First-principles data

| compound | system | functional | remark | result |
|---|---|---|---|---|
| diamond (carbon) | B-S pair (BC–SC), q = 0, S = 1/2, approximate Cs symmetry | hybrid DFT (HSE06) | - | net spin on all the B atoms 0.01 electrons; net spin on all the C atoms 0.65 electrons; net spin on all the S atoms 0.34 electrons |
| aqueous conversion of [Sr(C4H5O6)(H2O)7]⁺ (dodecahedral, singlet, ligand bound by 1 carboxyl O, protonated at alcohol O ×2 and carboxyl O) to [Sr(C4H5O6)(H2O)6]⁺ (capped square antiprismatic, singlet, ligand bound by 2 alcohol OH and 1 carboxyl O, protonated at carboxyl O and coordinated alcohol O ×2) | balanced by liquid water; ligand, in any protonation state: L-tartrate | r²SCAN-D4/SMD//B3LYP-D4 with no outer waters | not checked against measurements | standard Gibbs energy change at 25 °C 15.5 kJ/mol |